Computed values

## Rb<sub>2</sub>Ce<sub>3</sub>O<sub>6</sub> in #12
r2SCAN results
density: 5.07 g/cm^3
signed distance to the hull of all other phases (positive above): 18 meV per atom
atomization energy per atom: 5.84 eV/atom
DOS(E<sub>F</sub>): 0.98 per eV per atom

## Y<sub>2</sub>AgTe in #63
HSE06 results
density: 6.30 g/cm^3
signed distance to the hull of all other phases (positive above): 21 meV per atom

## SrSn<sub>3</sub>S<sub>4</sub> in #6
r²SCAN+rVV10 results
density: 4.77 g/cm^3
signed distance to the hull of all other phases (positive above): 32 meV per atom
atomization energy per atom: 4.07 eV/atom

## Mg<sub>5</sub>Te<sub>4</sub>S in #119
r²SCAN+rVV10 results
density: 3.58 g/cm^3
signed distance to the hull of all other phases (positive above): 38 meV per atom
atomization energy per atom: 3.33 eV/atom